Calculated properties

Fe7Al [C2/m], (100) surface by r2SCAN -> E_surf 2.62 J/m^2
monoclinic RuXeF₇ [P2₁/c, no. 14] by r2SCAN+rVV10 -> magnetic moment per atom 0.00 μB/atom
orthorhombic scandium thiophosphate (ScPS₄) [Pnna, no. 52] by r2SCAN+rVV10 -> theoretical density 2.35 g/cm3, E_compound − E_competing phases 29 meV per atom, E_coh per atom 4.41 eV/atom
cubic ZnGa₆PbAs₈ [F-43m, no. 216] by r2SCAN -> E_f -0.35 eV/atom